Calculated properties

With r²SCAN, we obtain for a neutral N monovacancy (V<sub>N</sub>) in tetragonal calcium lanthanum tin nitride (Ca<sub>2</sub>LaSnN) (P4/mmm, tetragonal) a change in net magnetic moment per vacancy of 0.00 Bohr magnetons.
With r²SCAN, we obtain for a neutral N monovacancy (V<sub>N</sub>) in orthorhombic LaRu<sub>2</sub>AsN (Cmcm, orthorhombic) a change in net magnetic moment per vacancy of 0.00 Bohr magnetons.
Calculations on a neutral Se monovacancy (V<sub>Se</sub>) in monoclinic Ga<sub>3</sub>AsTe<sub>2</sub>Se (Cm, monoclinic) with r2SCAN+rVV10 yield a change in net magnetic moment per vacancy of 0.00 Bohr magnetons.
With r²SCAN, we obtain for a neutral O monovacancy (V<sub>O</sub>) in LiNbO3-type ZnSnO<sub>3</sub> (R3c, rhombohedral) a change in net magnetic moment per vacancy of 0.00 Bohr magnetons.
With GGA-PBEsol, we obtain for a neutral O monovacancy (V<sub>O</sub>) in tetragonal Sr<sub>2</sub>NiScPO<sub>3</sub> (P4/nmm, tetragonal) a change in net magnetic moment per vacancy of 0.82 Bohr magnetons.
Calculations on a neutral Zn monovacancy (V<sub>Zn</sub>) in tetragonal zinc beryllium selenide (ZnBeSe<sub>2</sub>) (I-42d, tetragonal) with r2SCAN+rVV10 yield a change in net magnetic moment per vacancy of 1.61 Bohr magnetons.
With r2SCAN+U, we obtain for a neutral Cr monovacancy (V<sub>Cr</sub>) in trigonal GdCrTeO<sub>6</sub> (P-31c, trigonal) a change in net magnetic moment per vacancy of 2 Bohr magnetons.
With r²SCAN, we obtain for a neutral In monovacancy (V<sub>In</sub>) in rhombohedral scandium indium telluride (ScInTe<sub>2</sub>) (R-3m, rhombohedral) a change in net magnetic moment per vacancy of 0.00 Bohr magnetons.
Calculations on a neutral Pd monovacancy (V<sub>Pd</sub>) in orthorhombic terbium palladium germanide (TbPdGe) (Imm2, orthorhombic) with r²SCAN (remark: 4f moments left out) yield a change in net magnetic moment per vacancy of 0.00 Bohr magnetons.
Calculations on a neutral Be monovacancy (V<sub>Be</sub>) in tetragonal calcium beryllium nitride (Ca<sub>2</sub>BeN<sub>2</sub>) (I4/mmm, tetragonal) with r²SCAN yield a change in net magnetic moment per vacancy of 0.00 Bohr magnetons.
Calculations on a neutral Te monovacancy (V<sub>Te</sub>) in rhombohedral Sb<sub>8</sub>Te<sub>9</sub> (R-3m, rhombohedral) with r2SCAN+rVV10 yield a change in net magnetic moment per vacancy of 0.00 Bohr magnetons.
Calculations on a neutral S monovacancy (V<sub>S</sub>) in monoclinic Sr<sub>2</sub>SiS<sub>4</sub> (P2<sub>1</sub>/m, monoclinic) with r²SCAN yield a change in net magnetic moment per vacancy of 0.00 Bohr magnetons.
Calculations on a neutral Pd monovacancy (V<sub>Pd</sub>) in orthorhombic sodium palladium silicide (NaPd<sub>3</sub>Si<sub>2</sub>) (Imm2, orthorhombic) with r²SCAN yield a change in net magnetic moment per vacancy of 0.00 Bohr magnetons.
Calculations on a neutral Al monovacancy (V<sub>Al</sub>) in tetragonal Al<sub>2</sub>SiTe (I-42d, tetragonal) with r²SCAN yield a change in net magnetic moment per vacancy of 1 Bohr magnetons.
Calculations on a neutral Te monovacancy (V<sub>Te</sub>) in orthorhombic thallium silver telluride (TlAgTe) (Pnma, orthorhombic) with r2SCAN+rVV10 yield a change in net magnetic moment per vacancy of 0.00 Bohr magnetons.
Calculations on a neutral Se monovacancy (V<sub>Se</sub>) in orthorhombic potassium gadolinium copper selenide (KGd<sub>2</sub>CuSe<sub>4</sub>) (Cmcm, orthorhombic) with r2SCAN+rVV10 yield a change in net magnetic moment per vacancy of 0.00 Bohr magnetons.
With r2SCAN+U, we obtain for a neutral vanadium monovacancy (v<sub>V</sub>) in trigonal Li<sub>2</sub>BaMnV<sub>2</sub>O<sub>8</sub> (P-3, trigonal) a change in net magnetic moment per vacancy of 1 Bohr magnetons.
Calculations on a neutral S monovacancy (V<sub>S</sub>) in rhombohedral Sb<sub>4</sub>Te<sub>2</sub>S (R-3m, rhombohedral) with r2SCAN+rVV10 yield a change in net magnetic moment per vacancy of 0.00 Bohr magnetons.
Calculations on a neutral N monovacancy (V<sub>N</sub>) in rhombohedral yttrium titanium nitride (Y<sub>5</sub>Ti<sub>3</sub>N<sub>8</sub>) (R-3m, rhombohedral) with r²SCAN yield a change in net magnetic moment per vacancy of 0.00 Bohr magnetons.
Calculations on a neutral In vacancy in Y2In (P63/mmc) with r²SCAN yield a change in net magnetic moment per vacancy of -0.52 Bohr magnetons.
With r²SCAN, we obtain for a neutral N monovacancy (V<sub>N</sub>) in tetragonal Y<sub>3</sub>Co<sub>4</sub>B<sub>4</sub>N<sub>3</sub> (I4/mmm, tetragonal) a change in net magnetic moment per vacancy of 0.00 Bohr magnetons.
With r²SCAN, we obtain for a neutral N vacancy in GaAl2N3 (Cm) a change in net magnetic moment per vacancy of 1 Bohr magnetons.
With r2SCAN+rVV10, we obtain for a neutral S monovacancy (V<sub>S</sub>) in orthorhombic barium sulfide (BaS<sub>3</sub>) (P2<sub>1</sub>2<sub>1</sub>2, orthorhombic) a change in net magnetic moment per vacancy of 0.00 Bohr magnetons.
With r²SCAN, we obtain for a neutral Ca monovacancy (V<sub>Ca</sub>) in orthorhombic Ca<sub>2</sub>Sb<sub>2</sub>O<sub>7</sub> (Imma, orthorhombic) a change in net magnetic moment per vacancy of 2 Bohr magnetons.